{"formula": "PtPdNiCr", "sg": "I-4m2", "xc": "DFT (r2SCAN)", "remark": "metallic, and in good metals electrons carry most of the heat", "bulk over shear modulus": 2.08, "longitudinal sound speed [km/s]": 4.96, "transverse sound speed [km/s]": 2.69, "mean sound speed [km/s]": 3.00, "Debye temperature [K]": 374, "minimum lattice thermal conductivity [W/(m K)]": 1.0}
{"formula": "Ru2NdB2", "sg": "Fddd", "xc": "DFT (r2SCAN)", "remark": "metallic, and in good metals electrons carry most of the heat", "bulk over shear modulus": 3.07, "longitudinal sound speed [km/s]": 5.66, "transverse sound speed [km/s]": 2.70, "mean sound speed [km/s]": 3.04, "Debye temperature [K]": 368, "minimum lattice thermal conductivity [W/(m K)]": 1.0}
{"formula": "CaMg4Rh", "sg": "Pmma", "xc": "DFT (r2SCAN)", "remark": "metallic, and in good metals electrons carry most of the heat", "bulk over shear modulus": 1.90, "longitudinal sound speed [km/s]": 5.03, "transverse sound speed [km/s]": 2.80, "mean sound speed [km/s]": 3.12, "Debye temperature [K]": 326, "minimum lattice thermal conductivity [W/(m K)]": 0.73}
{"formula": "La8P3Se5", "sg": "R-3m", "xc": "r2SCAN+rVV10", "remark": "metallic, and in good metals electrons carry most of the heat", "bulk over shear modulus": 1.80, "longitudinal sound speed [km/s]": 4.71, "transverse sound speed [km/s]": 2.66, "mean sound speed [km/s]": 2.96, "Debye temperature [K]": 290, "minimum lattice thermal conductivity [W/(m K)]": 0.61}
{"formula": "AlAuEu", "sg": "Pnma", "xc": "DFT (r2SCAN)", "remark": "metallic, and in good metals electrons carry most of the heat", "bulk over shear modulus": 2.55, "longitudinal sound speed [km/s]": 3.42, "transverse sound speed [km/s]": 1.74, "mean sound speed [km/s]": 1.95, "Debye temperature [K]": 206, "minimum lattice thermal conductivity [W/(m K)]": 0.48}
{"formula": "NiZr2Si2", "sg": "C2/m", "xc": "DFT (r2SCAN)", "remark": "metallic, and in good metals electrons carry most of the heat", "bulk over shear modulus": 1.89, "longitudinal sound speed [km/s]": 6.73, "transverse sound speed [km/s]": 3.75, "mean sound speed [km/s]": 4.18, "Debye temperature [K]": 493, "minimum lattice thermal conductivity [W/(m K)]": 1.2}
{"formula": "Sc3In2Se6", "sg": "C2/m", "xc": "r2SCAN+rVV10", "remark": "metallic, and in good metals electrons carry most of the heat", "bulk over shear modulus": 1.53, "longitudinal sound speed [km/s]": 4.10, "transverse sound speed [km/s]": 2.42, "mean sound speed [km/s]": 2.68, "Debye temperature [K]": 272, "minimum lattice thermal conductivity [W/(m K)]": 0.58}
{"formula": "GdLa15O24", "sg": "C2", "xc": "DFT (r2SCAN)", "bulk over shear modulus": 2.78, "longitudinal sound speed [km/s]": 5.45, "transverse sound speed [km/s]": 2.69, "mean sound speed [km/s]": 3.02, "Debye temperature [K]": 341, "minimum lattice thermal conductivity [W/(m K)]": 0.87}
{"formula": "Sn6PTe3S2", "sg": "C2/m", "xc": "r2SCAN+rVV10", "remark": "metallic, and in good metals electrons carry most of the heat", "bulk over shear modulus": 2.03, "longitudinal sound speed [km/s]": 3.82, "transverse sound speed [km/s]": 2.09, "mean sound speed [km/s]": 2.33, "Debye temperature [K]": 231, "minimum lattice thermal conductivity [W/(m K)]": 0.49}
{"formula": "Bi12MnO20", "sg": "C2", "xc": "r2SCAN+U", "bulk over shear modulus": 1.83, "longitudinal sound speed [km/s]": 3.27, "transverse sound speed [km/s]": 1.84, "mean sound speed [km/s]": 2.05, "Debye temperature [K]": 241, "minimum lattice thermal conductivity [W/(m K)]": 0.61}
{"formula": "YPdAuIn", "sg": "F-43m", "xc": "DFT (r2SCAN)", "remark": "metallic, and in good metals electrons carry most of the heat", "bulk over shear modulus": 5.20, "longitudinal sound speed [km/s]": 3.58, "transverse sound speed [km/s]": 1.40, "mean sound speed [km/s]": 1.59, "Debye temperature [K]": 174, "minimum lattice thermal conductivity [W/(m K)]": 0.48}
{"formula": "Zn15Ag2Ca2", "sg": "R-3m", "xc": "DFT (r2SCAN)", "remark": "metallic, and in good metals electrons carry most of the heat", "bulk over shear modulus": 1.88, "longitudinal sound speed [km/s]": 4.48, "transverse sound speed [km/s]": 2.50, "mean sound speed [km/s]": 2.78, "Debye temperature [K]": 328, "minimum lattice thermal conductivity [W/(m K)]": 0.83}